When the C11b WSi2(110)/TiN(111)/C11b WSi2(110) junction with 7 atomic layers of Ti-terminated rock-salt TiN (stack listed bottom to top, 3:7:3 surface unit cells, maximum strain 1%, twist between close-packed rows of successive crystals 19° then 19°) is calculated with r2SCAN meta-GGA (remark: an idealized interface), the net QTAIM charge per unit area of the lower WSi2 is -6.3 e/nm², the net Bader charge per unit area of the TiN is 12.6 e/nm² and the upper-WSi2 net Bader charge per unit area is -6.3 e/nm².